{"compound": "SrCoPdO6", "space_group": "P-31m", "method": "WC", "remark": "doubtful: a missing or small moment may come from starting with too little spin, or none", "magnetic moment per atom [μ_B/atom]": 0.22}
{"compound": "TiMnCo4Sn2", "space_group": "P4/nmm", "method": "DFT-PBEsol", "mean atomic volume [Å^3/atom]": 13.2}
{"compound": "V2Mn3CoPb2", "space_group": "R3m", "method": "r²SCAN+rVV10", "theoretical band gap [eV]": 0.00}
{"compound": "Al3B3N4As2", "space_group": "P3m1", "method": "PET-OMAD-S (machine-learned potential)", "formation enthalpy [eV per atom]": -0.54}
{"compound": "C3H7NO2", "space_group": "P-1", "method": "DFT (LDA)", "theoretical lowest direct bandgap [eV]": 5.406}
{"compound": "C6H6N2O4S", "space_group": "Cc", "system": "under +0.75% shear between [001] and [010]", "method": "GLLB-SC", "remark": "doubtful", "hole conductivity effective mass (directional harmonic mean) [m0]": 3.147}
{"compound": "AuCuIn2Sb4", "space_group": "P3m1", "method": "PET-MAD-S 1.6 (machine-learned potential)", "bulk modulus B [GPa]": 59}
{"compound": "CaC2", "space_group": "I4/mmm", "method": "AM05", "hole conductivity effective mass (directional harmonic mean) [m0]": 2.403}
{"compound": "HfTaTeSSe2", "space_group": "Pm", "system": "under biaxial strain of -1.2% in the (001) plane", "method": "MVS", "density of states within about 0.4 eV of the Fermi energy [states/eV per atom]": 0.398}
{"compound": "PbZrO3 (lead zirconate)", "space_group": "P21/m", "system": "+2.4% [010] uniaxial strain", "method": "DFT-r2SCAN", "electron band mass [m0]": 0.71}
{"compound": "IrCo2Ni2", "space_group": "C2/m", "method": "DFT-r2SCAN", "formation enthalpy [eV per atom]": 0.02}
{"compound": "MoGa2", "space_group": "P6222", "system": "-0.75% biaxial strain in the (0001) plane", "method": "DFT-r2SCAN", "mean atomic volume [Å^3/atom]": 17.7}
{"compound": "Sr2CaGa2P4", "space_group": "P1", "system": "+0.5% uniaxial strain along [100]", "method": "DFT-r2SCAN", "lattice parameter a [Å]": 6.625, "lattice parameter b [Å]": 8.203, "lattice constant c [Å]": 8.247, "theoretical density [g/cc]": 3.657, "average nearest-neighbor distance ⟨dNN⟩ [Å]": 2.576, "shortest bond length from Ga to its first coordination sphere [Å]": 2.362}
{"compound": "C6H7N3O3", "space_group": "P21/c", "system": "-0.8% biaxial strain in the (001) plane", "method": "r²SCAN+D3(BJ)", "largest N–ligand distance in the first coordination shell [Å]": 1.042, "lattice strain Δd/d0 of the (001) planes [%]": 1.011}
{"compound": "AgSbO2", "space_group": "Pma2", "method": "PBE0-1/3", "median optical transition energy E_med [eV]": 7.808}
{"compound": "Sn6GeSi3", "space_group": "R3m", "system": "-1.5% biaxial strain in the (0001) plane", "method": "PET-OMAD-S (machine-learned potential)", "mean atomic volume [Å^3/atom]": 28.1}